Calculated properties

According to RPBE//r²SCAN+rVV10, the reaction Si-H* + SiHCl3 → Si-SiHCl2* + HCl (ligand exchange on a hydrogen-ended surface) on silicon (100)-(2×1) surface, dimer dangling bonds each saturated by one H (in-plane supercell area 1.18 nm²) (remark: not checked against measurements) has an adsorption energy before reaction (negative if bound) of 0.24 eV, a reaction energy (from the separated reactants to the separated products) of 0.93 eV, a reaction energy (from the separated reactants to the adsorbed products, before desorption) of 1.30 eV and a desorption energy of the gaseous product of -0.37 eV.
According to HSE06-D3(BJ)//r²SCAN+rVV10 with a CCSD(T) cluster correction, the reaction O-SiHCl2* + H → O-SiCl2* + H2 (hydrogen abstraction by a radical; following O-H* + SiHCl3 → O-SiHCl2* + HCl; the grafted Si is bonded to one O of the surface) on α-cristobalite SiO$_{2}$(101) with a single-silanol surface concentration of 4.9 × 10¹⁴ cm⁻² (A$_{cell}$ = 1.63 nm²) (remark: not checked against measurements; no other adsorption site was searched) has an adsorption energy before reaction (negative if bound) of 0.00 eV.
At the RPBE//r²SCAN+rVV10 level, the reaction SiH3(g) + H* → SiH4(g) (abstraction by a radical) at a surface Ge atom next to Ge on H-terminated Si(001)-(2×1) (in-plane supercell area 2.36 nm²) (remark: not checked against measurements) shows an adsorption energy before reaction (negative if bound) of 0.18 eV, a reaction energy (from the separated reactants to the separated products) of -0.86 eV, a reaction energy (from the separated reactants to the adsorbed products, before desorption) of -0.68 eV and a desorption energy of the gaseous product of -0.18 eV.
According to HSE06-D3(BJ)//r²SCAN+rVV10, the ligand transfer F* + BCl3 → Cl* + BFCl2, which hands Cl to a top Si atom (originally bonded to 3 N and 1 F) on β-Si3N4(0001) with 6.0 F and 6.0 NH per nm² (1.50 nm² cell) (remark: not checked against measurements) has an adsorption energy before reaction (negative if bound) of -0.42 eV, a reaction energy (from the separated reactants to the separated products) of -0.06 eV, a reaction energy (from the separated reactants to the adsorbed products, before desorption) of -0.33 eV and a desorption energy of the gaseous product of 0.27 eV.
At the ωB97M-V//r²SCAN+rVV10 level, the etch step *HfBr2 + HBr(g) → *HfBr2-Br + H (on 1 O) (HBr splitting its H-Br bond; once the site has reacted with 2 HBr) on bare a-HfO$_{2}$ (1.19 nm² slab cell) (remark: not checked against measurements; one patch of a glass that a learned potential made) shows an adsorption energy before reaction (negative if bound) of -0.48 eV.
According to RPBE//r²SCAN+rVV10, the etch step (*Ge)2GeBr2 + HF(g) → (*Ge)GeBr2F + *GeH (HF breaking the Ge-Ge back bond; once the site has reacted with 1 Br2) on Br-Ge(100) surface (2×1, 1 Br on each dimer atom) (A$_{cell}$ = 1.28 nm²) (remark: not checked against measurements; includes the strain of a crowded layer) has an adsorption energy before reaction (negative if bound) of 0.36 eV and a reaction energy (from the separated reactants to the product, at the best site found) of 0.74 eV.
At the r²SCAN+rVV10 level, the reaction O-H* + SiMe3(NMe2) → O-SiMe3* + HNMe2 (first ligand exchange) on hydroxylated α-Al2O3(0001), with 5.1 terminal OH and 5.1 bridging OH per nm² (in-plane supercell area 1.37 nm²) (remark: not checked against measurements) shows an adsorption energy before reaction (negative if bound) of -0.70 eV, a reaction energy (from the separated reactants to the separated products) of -0.99 eV, a reaction energy (from the separated reactants to the adsorbed products, before desorption) of -1.33 eV and a desorption energy of the gaseous product of 0.34 eV.